Simulation summary

We ran TASK on an O vacancy near the interface of orthorhombic Hf0.5Zr0.5O2(100) on amorphous Al2O3 (layer: amorphous Al2O3, distance from interface 1: 0.0 Å, bonded atoms: 2 Al + 1 Hf + 1 Zr) (remark: one site in one model; one charge is only metastable; the glass itself may hold the carrier; the same calculation in HSE06 missed its lab check) and found that its transition level above valence band of orthorhombic Hf0.5Zr0.5O2 (-1/-2) is 5.23 eV.